Task: estimate the PBEsol result for a Nb_Al (q = 0) center in Nb₂RhAl₃ [P6₃/mmc] (pure-element reservoirs, 36-atom supercell).
Answer: defect formation enthalpy ΔH_f 1.3 eV

Q: What does OFR2 give for a neutral Mo vacancy in VRuMo2O10 [P4] (28-atom cell, from the pure elements) (remark: doubtful: it includes the strain energy of another functional's geometry)?
A: The defect formation enthalpy ΔH_f is 7.8 eV.

Task: estimate the PBEsol result for a Va_In (q = 0) center (site 1 of 2) in In₃GaP₄ [P-4m2] (pure-element reservoirs, 32-atom supercell).
Answer: defect formation enthalpy ΔH_f 4.1 eV

Q: What does PBEsol give for a neutral Si vacancy (site 1 of 4) in Sn7Ge3Si4 [P1] (42-atom cell, from the pure elements) (remark: doubtful: a label or description may not fit the structure that was computed)?
A: The defect formation enthalpy ΔH_f is -0.7 eV.

Q: What does MACE-MPA-0 (machine-learned potential) give for a Nᵢ (q = 0) center in Sr₂PtPd₃Si₄ [C222] (pure-element reservoirs, 30-atom supercell)?
A: The defect formation enthalpy ΔH_f is -0.2 eV.

Task: estimate the PBEsol result for a Nᵢ (q = 0) center in TaNb₆MoC₄ [P3m1] (pure-element reservoirs, 48-atom supercell).
Answer: defect formation enthalpy ΔH_f -2.7 eV

Task: estimate the HSE06 result for a neutral In-on-Mg antisite in MgRh2In [P4/mmm] (32-atom cell, from the pure elements) (remark: doubtful: it includes the strain energy of another functional's geometry).
Answer: defect formation enthalpy ΔH_f -0.1 eV

Task: estimate the PET-MAD-S 1.6 (machine-learned potential) result for a Va_Ti (q = 0) center (site 2 of 3) in Ti₅N₂ [P-1] (N-rich case, periodic cell with 28 atoms).
Answer: defect formation enthalpy ΔH_f 1.6 eV

Task: estimate the optB88-vdW result for a Va_K (q = 0) center in KPdH [Cmcm] (pure-element reservoirs, 36-atom supercell) (remark: doubtful: it includes the strain energy of another functional's geometry).
Answer: defect formation enthalpy ΔH_f 2.7 eV

Q: What does PBEsol give for a neutral O vacancy in Ni3CuO [Pm-3m] (40-atom cell, from the pure elements)?
A: The defect formation enthalpy ΔH_f is 1.1 eV.

Q: What does PBEsol give for a Va_N (q = 0) center (next to 3 Al and 3 Sc) in Sc₃InAl₂N₆ [C2/m] (pure-element reservoirs, 36-atom supercell)?
A: The defect formation enthalpy ΔH_f is 4.0 eV.

Q: What does r2SCAN give for a neutral N vacancy (next to 2 Ge and 2 Si) in HfGe3Si2N8 [R3m] (28-atom cell, from the pure elements)?
A: The defect formation enthalpy ΔH_f is 3.6 eV.

Task: estimate the HSE06+D3(BJ) result for a neutral W vacancy (site 1 of 2) in TaW3S8 [Imm2] (24-atom cell, from the pure elements) (remark: doubtful: it includes the strain energy of another functional's geometry).
Answer: defect formation enthalpy ΔH_f 7.0 eV

Q: What does MACE-MPA-0+D3(BJ) (machine-learned potential) give for a Va_Se (q = 0) center in Hg₃S₂Se [Cm] (pure-element reservoirs, 36-atom supercell)?
A: The defect formation enthalpy ΔH_f is 1.5 eV.

Q: What does PBEsol give for a La_Cu (q = 0) center (4-fold site) in LaCu₇O₁₂ [Im-3] (pure-element reservoirs, 40-atom supercell)?
A: The defect formation enthalpy ΔH_f is -5.3 eV.

Q: What does HSE06 give for a neutral N vacancy (next to 4 Al) in InAl5N3As3 [Cm] (36-atom cell, from the pure elements) (remark: doubtful: it includes the strain energy of another functional's geometry)?
A: The defect formation enthalpy ΔH_f is 2.5 eV.